Calculations on an adsorbed Mn monomer on Cu(100) stretched biaxially by 1.5% with r2SCAN+rVV10 yield a distance to the nearest Cu atom (at its lowest site) of 2.50 Å, a height above the clean surface's outermost atom (at its lowest site) of 1.73 Å, a Bader charge (at its lowest site) of 0.53 e and a magnitude of its Hirshfeld spin moment (at its lowest site) of 4.79 μB.